Computed values

RaCuSi2O6 [I4/mmm] was studied in r2SCAN+U, where its sizes of spin moments (with spin-orbit coupling, Cu) equals 0.70 μB. Within r2SCAN, Ba₂Ni₂In₃ [No. 12] is found to have a width of hyperbolic range of 0.00 eV and a mean interband ε2 from 800 to 2500 nm of 29. TlAsF₄ [No. 5] was studied in r2SCAN, where its hole mass (at 2° from the normal to the ab plane) equals 1.3 m_e, its hole mass (at 2° from a) equals 12 m_e and its hole mass (along b) equals 12 m_e. Within r2SCAN+U, Bi2MnScO6 [C2/c] is found to have a bulk over shear modulus of 1.57, a longitudinal sound speed of 4.76 km/s, a transverse sound speed of 2.79 km/s, a mean sound speed of 3.10 km/s, a Debye temperature of 391 K and a minimum lattice thermal conductivity of 1.0 W/(m K). CsCl-type MnZn was studied in r2SCAN, where its plasma frequency equals 4.24 eV, its rms Fermi velocity equals 5.07 ×10⁵ m/s and its resistivity times mean free path equals 14.1 ×10⁻¹⁶ Ω m². Pd₅In₂Sn [No. 139] was studied in r2SCAN, where its width of hyperbolic range equals 0.00 eV and its mean interband ε2 from 800 to 2500 nm equals 24. LaZnGe [No. 187] was studied in r2SCAN, where its plasma frequency equals 3.41 eV, its rms Fermi velocity equals 4.31 ×10⁵ m/s, its resistivity times mean free path equals 19.1 ×10⁻¹⁶ Ω m², its lowest plasma frequency equals 2.97 eV, its highest plasma frequency equals 3.61 eV and its resistivity times mean free path along best axis equals 18.2 ×10⁻¹⁶ Ω m². NaMg₂AlS₄ [No. 121] was studied in r2SCAN + SOC, where its valence spin splitting equals 4 meV and its conduction spin splitting equals 0.00 meV. ThRh₂ [No. 194] was studied in r2SCAN, where its plasma frequency equals 2.49 eV, its rms Fermi velocity equals 4.36 ×10⁵ m/s, its resistivity times mean free path equals 40.1 ×10⁻¹⁶ Ω m², its lowest plasma frequency equals 1.92 eV, its highest plasma frequency equals 2.74 eV and its resistivity times mean free path along best axis equals 36.0 ×10⁻¹⁶ Ω m². Within r2SCAN, Sc₇Pd₃ [No. 186] is found to have a volume of 22 Å³/atom. Tl₂YNpCl₈ [No. 10] was studied in r2SCAN+rVV10, where its electron mass (at 13° from [101]) equals 16 m_e and its electron mass (at 25° from the normal to the bc plane) equals 27 m_e. Ni₄Zn₅ [No. 139] was studied in r2SCAN, where its mean Bader basin volume (Ni) equals 12.0 Å³ and its mean Bader basin volume (Zn) equals 11.8 Å³.